First-principles data

HSE06 hybrid DFT predicts that an In dopant on a Hf site adjacent to a Nb dopant on a Hf site (InHf–NbHf) in monoclinic hafnia (space group P21/c, No. 14) (charge -1, spin 1/2, about C1 symmetry, nucleus: O with 1 Nb at 1.94 Å, 1 Hf at 2.10 Å and 1 In at 2.13 Å, 1.94 Å from the atom with the most spin) has an isotropic ¹⁷O hyperfine coupling a of 4.58 MHz, an axial ¹⁷O hyperfine coupling b (A∥ = a + 2b) of -4.35 MHz, a net spin on the atom (in its Voronoi cell) of 0.026 electrons, a net s spin on the atom (in its PAW sphere) of -0.001 electrons and a net p spin on the atom (in its PAW sphere) of -0.002 electrons. DD-PBE0 on HSE06 geometries gives a Cr dopant on a Zr site (CrZr) in m-zirconium dioxide (charge -1, spin 3/2, about C1 symmetry, nucleus: O with 1 Cr at 1.93 Å and 2 Zr at 2.02 to 2.14 Å, 1.93 Å from the atom with the most spin) an isotropic ¹⁷O hyperfine coupling a of 3.14 MHz, an axial ¹⁷O hyperfine coupling b (A∥ = a + 2b) of 1.74 MHz, a quadrupole coupling eQVzz/h of ¹⁷O of -2.00 MHz and a net spin on the atom (in its Voronoi cell) of 0.026 electrons. r2SCAN on HSE06 geometries predicts that S on O's site next to a vacancy of Si in alpha-quartz SiO2 (space group P3221) (charge -1, spin 1/2, about C1 symmetry, nucleus: O with 1 Si at 1.58 Å, 2.22 Å from the atom with the most spin) (remark: this charge is never the stable one; in a test radical the isotropic part was over 25% off the all-electron value) has an isotropic ¹⁷O hyperfine coupling a of -147 MHz and an axial ¹⁷O hyperfine coupling b (A∥ = a + 2b) of -45.2 MHz. HSE06 hybrid DFT gives a Rh dopant on an Al site (RhAl) in α-aluminum oxide (space group R-3c, No. 167) (charge -2, spin 1, about C3 symmetry, nucleus: O with 4 Al at 1.80 to 2.08 Å, 4.25 Å from the atom with the most spin, mean of 3 alike) an isotropic ¹⁷O hyperfine coupling a of -1.84 MHz, an axial ¹⁷O hyperfine coupling b (A∥ = a + 2b) of -0.27 MHz, a net spin on the atom (in its Voronoi cell) of 0.003 electrons and a net p spin on the atom (in its PAW sphere) of 0.002 electrons. PBEsol on HSE06 geometries predicts that a Hf dopant on a Ga site adjacent to a native O interstitial (Hf_Ga–O_i) in β-gallium(III) oxide (charge 0, spin 1/2, on the Ga site with 6 O at a mean 2.00 Å, about C1 symmetry, nucleus: O with 3 Ga at 1.81 to 1.96 Å, 4.41 Å from the atom with the most spin) (remark: this charge is never the stable one) has an isotropic ¹⁷O hyperfine coupling a of -16.3 MHz, an axial ¹⁷O hyperfine coupling b (A∥ = a + 2b) of -6.59 MHz, a quadrupole coupling eQVzz/h of ¹⁷O of 6.21 MHz and a net spin on the atom (in its Voronoi cell) of 0.039 electrons. PBEsol on HSE06 geometries predicts that Ca on Sn's site in rutile SnO2 (space group P42/mnm) (charge -1, spin 1/2, about Cs symmetry, nucleus: O with 3 Sn at 2.07 to 2.10 Å, 2.84 Å from the atom with the most spin, mean of 2 alike) has an isotropic ¹⁷O hyperfine coupling a of -0.67 MHz, an axial ¹⁷O hyperfine coupling b (A∥ = a + 2b) of -6.20 MHz, a quadrupole coupling eQVzz/h of ¹⁷O of 5.74 MHz and a net spin on the atom (in its Voronoi cell) of 0.038 electrons. HSE06 hybrid DFT gives a F dopant on an O site adjacent to a La dopant on a Zr site (FO–LaZr) in HZO (HfZrO4) (space group Pc, No. 7) (polar orthorhombic phase, Hf and Zr in alternate (001) planes, charge +1, spin 1/2, on the O site with 2 Hf and 1 Zr at a mean 2.11 Å, about C1 symmetry, nucleus: O with 2 Zr at 2.03 to 2.18 Å and 1 Hf at 2.14 Å, 4.55 Å from the atom with the most spin) (remark: a lower, rearranged state exists) an isotropic ¹⁷O hyperfine coupling a of -2.39 MHz, an axial ¹⁷O hyperfine coupling b (A∥ = a + 2b) of -2.97 MHz, a quadrupole coupling eQVzz/h of ¹⁷O of 1.38 MHz, a field-gradient asymmetry η of 0.86, a net spin on the atom (in its Voronoi cell) of 0.016 electrons and a net p spin on the atom (in its PAW sphere) of 0.014 electrons. HSE06 hybrid DFT predicts that H at an interstitial site (H_i) in zircon-type ZrSiO4 (charge 0, spin 1/2, about C1 symmetry, nucleus: O with 1 H at 0.99 Å, 1 Si at 1.69 Å and 2 Zr at 2.32 to 2.46 Å, 2.32 Å from the atom with the most spin) (remark: this charge is never the stable one) has an isotropic ¹⁷O hyperfine coupling a of 5.40 MHz, an axial ¹⁷O hyperfine coupling b (A∥ = a + 2b) of -0.96 MHz, a quadrupole coupling eQVzz/h of ¹⁷O of -5.85 MHz, a field-gradient asymmetry η of 0.79, a net spin on the atom (in its Voronoi cell) of 0.026 electrons and a net s spin on the atom (in its PAW sphere) of -0.001 electrons. HSE06 hybrid DFT gives an Ag dopant on a Zn site adjacent to a S dopant on an O site (AgZn–SO) in wurtzite zinc oxide (space group P63mc, No. 186) (charge 0, spin 1/2, about C3v symmetry, nucleus: O with 3 Zn at 1.93 to 1.95 Å and 1 Ag at 2.19 Å, 2.19 Å from the atom with the most spin, mean of 3 alike) an isotropic ¹⁷O hyperfine coupling a of -17.0 MHz, an axial ¹⁷O hyperfine coupling b (A∥ = a + 2b) of -12.5 MHz, a quadrupole coupling eQVzz/h of ¹⁷O of 0.80 MHz, a field-gradient asymmetry η of 0.65, a net spin on the atom (in its Voronoi cell) of 0.071 electrons and a net s spin on the atom (in its PAW sphere) of 0.003 electrons. PBEsol on HSE06 geometries gives a B dopant on a Mg site adjacent to a Li dopant on a Mg site (BMg–LiMg) in rock-salt magnesium oxide (charge +1, spin 1/2, about Cs symmetry, nucleus: O with 5 Mg at 2.01 to 2.06 Å, 3.07 Å from the atom with the most spin, mean of 2 alike) (remark: HSE06, which gave the structure, may spread the hole too far) an isotropic ¹⁷O hyperfine coupling a of -2.60 MHz, an axial ¹⁷O hyperfine coupling b (A∥ = a + 2b) of -9.94 MHz, a quadrupole coupling eQVzz/h of ¹⁷O of 0.96 MHz and a net spin on the atom (in its Voronoi cell) of 0.065 electrons. r2SCAN on HSE06 geometries gives a La dopant on a Hf site adjacent to a La dopant on a Hf site (LaHf–LaHf) in hafnium silicate (HfSiO4) (space group I41/amd, No. 141) (charge -1, spin 1/2, about C2h symmetry, nucleus: O with 1 Si at 1.60 Å, 1 Hf at 2.09 Å and 1 La at 2.50 Å, 2.47 Å from the atom with the most spin, mean of 2 alike) (remark: in a test radical the isotropic part was over 25% off the all-electron value) an isotropic ¹⁷O hyperfine coupling a of -12.2 MHz and an axial ¹⁷O hyperfine coupling b (A∥ = a + 2b) of -17.8 MHz. r2SCAN on HSE06 geometries predicts that a vanadium dopant on a Ti site in tetragonal STO (space group I4/mcm, No. 140) (charge 0, spin 1/2, about C1 symmetry, nucleus: O with 1 V at 1.93 Å, 1 Ti at 1.96 Å and 2 Sr at 2.67 to 2.73 Å, 1.93 Å from the atom with the most spin) (remark: some of the distortion may be the host's own; in a test radical the isotropic part was over 25% off the all-electron value) has an isotropic ¹⁷O hyperfine coupling a of -0.51 MHz and an axial ¹⁷O hyperfine coupling b (A∥ = a + 2b) of -4.47 MHz.